Computed values

Task: estimate the harmonic transition-state theory on r²SCAN+rVV10//rev-vdW-DF2 result for cyclo[C(CH₂CH₃)CH₂CH₂CHCH]* splitting into EtCpH* and H* on (100)-oriented Rh (EtCpH: 1-ethylcyclopentadiene) (remark: the same calculation in rev-vdW-DF2 missed its lab check on barriers).
Answer: log10 k_fwd (s⁻¹) at 200 °C 12.7, log10 k_fwd (s⁻¹) at 300 °C 12.7, log10 k_fwd (s⁻¹) at 400 °C 12.7 and log10 of the reverse reaction rate per site in s⁻¹ at unit coverages and 300 °C 7.2

Task: estimate the harmonic transition-state theory on rev-vdW-DF2 result for the reaction Ru(C2H5)Cp(CO)2* → Ru(C2H5)Cp(CO)* + CO* on Ru(10-15) precovered with 1.8 (Cp) per nm² (1.69 nm² cell) (remark: this method missed its lab check on clean surfaces' barriers; may be too fast, as any rise to the separated fragments isn't counted).
Answer: log10 k_fwd (s⁻¹) at 200 °C 12.4, log10 k_fwd (s⁻¹) at 300 °C 12.4, log10 k_fwd (s⁻¹) at 400 °C 12.5 and log10 of the unblocked reaction probability per gas-surface encounter at 300 °C (no blocking by the layer) 0.0

Q: What does harmonic transition-state theory on r²SCAN+rVV10//rev-vdW-DF2 give for SiH(CH₃)₃* → SiH(CH₃)₂* + CH₃* on Mo(110) with 7.1 CH₃/nm² preadsorbed (simulation cell of 1.12 nm² in the surface plane) (remark: the same calculation in rev-vdW-DF2 missed its lab check on clean surfaces' barriers; the layer rearranges into a higher form than its reference, and a lower one may exist; only an estimate, as no saddle converged; may be too fast, as any rise to the separated fragments isn't counted)?
A: The log10 k_fwd (s⁻¹) at 200 °C is -11.8, the log10 k_fwd (s⁻¹) at 300 °C is -8.1, the log10 k_fwd (s⁻¹) at 400 °C is -5.5 and the log10 of the unblocked reaction probability per gas-surface encounter at 300 °C (no blocking by the layer) is -20.7.

Q: What does harmonic transition-state theory on RPBE//rev-vdW-DF2 give for IrF₆* → IrF₅* + F* on Ir(211) precovered with 7.3 O/nm² (simulation cell of 1.09 nm² in the surface plane) (remark: the layer rearranges into a higher form than its reference, and a lower one may exist; may be too fast, as any rise to the separated fragments isn't counted)?
A: The log10 k_fwd (s⁻¹) at 200 °C is 1.8, the log10 k_fwd (s⁻¹) at 300 °C is 3.7 and the log10 k_fwd (s⁻¹) at 400 °C is 5.1.

Q: What does harmonic transition-state theory on optB88-vdW//rev-vdW-DF2 give for the reaction Ru(Me-amd)2(CO)2* → Ru(Me-amd)(CO)2* + Me-amd* on Al-terminated RuAl(100) precovered with 22.3 Ru per nm² (1.61 nm² cell, Me-amd: N,N'-dimethylacetamidinate) (remark: the same calculation in rev-vdW-DF2 missed its lab check on clean surfaces' barriers; an adsorbed state may be short-lived; the surface itself rearranges; the layer rearranges into a higher form than its reference, and a lower one may exist; the search may have missed a lower arrangement of the layer; no saddle, as the path falls straight to the products; may be too fast, as any rise to the separated fragments isn't counted)?
A: The log10 k_fwd (s⁻¹) at 200 °C is 13.0, the log10 k_fwd (s⁻¹) at 300 °C is 13.1 and the log10 k_fwd (s⁻¹) at 400 °C is 13.1.